First-principles data

4H-carborundum, vanadium-on-silicon substitution adjacent to hydrogen in an interstitial position, Si_k site, net magnetic moment 0 μB when the charge is +2 and 1 μB when it is +1 by DD-r2SCAN (remark: such barriers missed their lab check, and real ones can be far lower) → classical hole capture barrier at charge +1 from the configuration coordinate diagram 0.03 eV, Marcus-theory energy barrier to hole capture, initial charge +1 0.04 eV
baddeleyite-type hafnium dioxide, lutetium-on-hafnium substitution adjacent to a lutetium-on-hafnium substitution, spin state with total moment 1 μB for defect charge -1 and 0 μB for defect charge -2, metastable form of the defect at charge -1 by HSE (remark: one charge is never the lowest (negative U); the pair isn't bound at some charges; the host also self-traps holes; from an extrapolated curve; such barriers missed their lab check, and real ones can be far lower) → classical hole capture barrier at charge -2 from the configuration coordinate diagram 0.02 eV, Marcus-theory energy barrier to hole capture, initial charge -2 0.04 eV
alpha-aluminium oxide (space group R-3c, #167), tellurium-on-oxygen substitution, spin magnetic moments of 0 and 1 μB in charge states 0 and -1, respectively by DD-r2SCAN (remark: one charge is never the lowest (negative U); one vibration describes it poorly; from an extrapolated curve; such barriers missed their lab check, and real ones can be far lower) → classical electron capture barrier at charge 0 from the configuration coordinate diagram 0.46 eV, E_b (Marcus), electron capture, q = 0 0.33 eV
bixbyite indium sesquioxide (space group Ia-3, #206), selenium-on-oxygen substitution, spin magnetic moments of 0 and 1 μB in charge states +6 and +5, respectively by HISS (remark: it has rearranged away from the named sites; one charge is never the lowest (negative U); an unsure charge correction; one vibration describes it poorly; from an extrapolated curve; such barriers missed their lab check, and real ones can be far lower) → classical electron capture barrier at charge +6 from the configuration coordinate diagram 0.05 eV, E_b (Marcus), electron capture, q = +6 0.05 eV
InGaZnO4 (indium gallium zinc oxide) (space group P2/m, #10), tin-on-gallium substitution adjacent to the gallium vacancy, cation-ordered cell, M = 1 μB at charge +1, M = 2 μB at charge 0, metastable structure in charge state +1 by r²SCAN (remark: may be a broken-symmetry spin state; one charge is never the lowest (negative U); the spin is unsure; one charge would lose its carrier to a band; from an extrapolated curve; such barriers missed their lab check, and real ones can be far lower) → classical hole capture barrier at charge 0 from the configuration coordinate diagram 0.18 eV, Marcus-theory energy barrier to hole capture, initial charge 0 0.18 eV
β-Ga2O3 (space group C2/m), vacancy of Ga next to interstitial H, on the Ga site with 4 O neighbours at a mean 1.84 Å, net spin 1 μB at charge -1 and 0 μB at charge -2, in a metastable form at charge -1 by HISS (remark: the host also self-traps holes; from an extrapolated curve; such barriers missed their lab check, and real ones can be far lower) → classical hole capture barrier at charge -2 from the configuration coordinate diagram 0.11 eV
β-Si3N4 (space group P63/m), P on Si's site next to interstitial O, net spin 1 μB at charge -2 and 0 μB at charge -3, in a metastable form at charge -2 by HSE (remark: it has rearranged away from the named sites; one charge is never the lowest (negative U); such barriers missed their lab check, and real ones can be far lower) → classical electron capture barrier at charge -2 from the configuration coordinate diagram 0.25 eV, E_b (Marcus), electron capture, q = -2 0.37 eV, Marcus-theory energy barrier to hole capture, initial charge -3 0.72 eV
monoclinic zirconium oxide, tin-on-zirconium substitution, spin magnetic moments of 0 and 1 μB in charge states 0 and -1, respectively by HSE (remark: one charge is never the lowest (negative U); from an extrapolated curve; such barriers missed their lab check, and real ones can be far lower) → classical electron capture barrier at charge 0 from the configuration coordinate diagram 0.03 eV, E_b (Marcus), electron capture, q = 0 0.05 eV
diamond cubic elemental silicon, bismuth substitutional adjacent to a tellurium substitutional, spin magnetic moments of 1 and 0 μB in charge states +2 and +1, respectively by DD-r2SCAN (remark: one charge is never the lowest (negative U); it has rearranged away from the named sites; the pair isn't bound at some charges; such barriers missed their lab check, and real ones can be far lower) → classical hole capture barrier at charge +1 from the configuration coordinate diagram 0.08 eV, Marcus-theory energy barrier to hole capture, initial charge +1 0.06 eV
hexagonal lanthanum(III) oxide, nickel-on-lanthanum substitution, spin magnetic moments of 4 and 3 μB in charge states +1 and 0, respectively by r²SCAN (remark: the same atoms are lower as another defect; the host also self-traps holes; from an extrapolated curve; such barriers missed their lab check, and real ones can be far lower) → classical hole capture barrier at charge 0 from the configuration coordinate diagram 0.05 eV, Marcus-theory energy barrier to hole capture, initial charge 0 0.06 eV
wurtzite GaN (space group P63mc), B on Ga's site next to Li on Ga's site, net spin 1 μB at charge -1 and 0 μB at charge -2 by DD-r2SCAN (remark: such barriers missed their lab check, and real ones can be far lower) → classical electron capture barrier at charge -1 from the configuration coordinate diagram 0.38 eV, E_b (Marcus), electron capture, q = -1 0.42 eV, Marcus-theory energy barrier to hole capture, initial charge -2 0.22 eV
wurtzite aluminium nitride (space group P63mc, #186), osmium-on-aluminum substitution, spin magnetic moments of 2 and 1 μB in charge states +3 and +2, respectively by r²SCAN (remark: such barriers missed their lab check, and real ones can be far lower) → classical hole capture barrier at charge +2 from the configuration coordinate diagram 0.09 eV, Marcus-theory energy barrier to hole capture, initial charge +2 0.09 eV